Calculated properties

1. MgZrTeO6 (P312), +3% biaxial strain in the (11-20) plane: DD-RSH-CAM calculated band gap 6.0 eV
2. Si5C2Ge3 (R3m), at 8 GPa: DFT-HSE06 calculated band gap 0.0 eV
3. KLa2FeO6 (R-3): r2SCANh calculated band gap 2.4 eV
4. LiHg2TlSe4 (I-42m): DFT-PBEsol (remark: doubtful: the gap is so narrow that the bands may be crossed or inverted) calculated band gap 0.1 eV
5. Mg2OS (Pmmn): DFT (LDA) calculated band gap 3.1 eV
6. CsNaCd2As2 (P-3m1): r2SCANh calculated band gap 0.8 eV
7. TiNBr (R-3m): SCAN+rVV10 calculated band gap 0.8 eV
8. Sc2Au2C (R-3m): DFT-HSE06 calculated band gap 0.0 eV
9. CsI2 (C2/m), +2.25% shear strain between [010] and [100]: DFT-HSE06 calculated band gap 2.6 eV
10. MnCo2AuN (P4/mmm): DFT-HSE06 calculated band gap 0.0 eV
11. SrMgAu2Si2 (P-3m1): DFT-HSE06 calculated band gap 0.0 eV
12. Hf2SiGe (Amm2): DFT-HSE06 calculated band gap 0.0 eV
13. In3AlP3As (Pmm2), on the lattice of Ga3AlP3As: DFT-HSE06 calculated band gap 1.7 eV
14. CrAl (Cmcm): DFT-r2SCAN calculated band gap 0.0 eV
15. CuSnF6 (P-1): DFT-HSE06 calculated band gap 4.3 eV
16. Al3BNP3 (Cm): SCAN0 calculated band gap 1.8 eV
17. Y2AlC (R-3m): DFT-HSE06 calculated band gap 0.0 eV
18. Sr3Ca5N4F4 (Cm): SOGGA11 calculated band gap 2.6 eV
19. InB4NAs4 (R3m), -2.4% biaxial strain in the (10-10) plane: TPSS calculated band gap 0.3 eV
20. VSn2Se4Te2 (C2/m): DFT-HSE06 (remark: not the ground state) calculated band gap 0.0 eV
21. Zr5Mo2 (I4/mmm): optB86b-vdW calculated band gap 0.0 eV
22. La3O2S (P-3m1), on the lattice of La3N2S: HSE12s calculated band gap 0.0 eV
23. Ba2OsBiO6 (R-3), at 1.5 GPa: AM05 (remark: not the ground state) calculated band gap 0.1 eV
24. CaPdSiN (P4/nmm): HISS+SOC calculated band gap 0.0 eV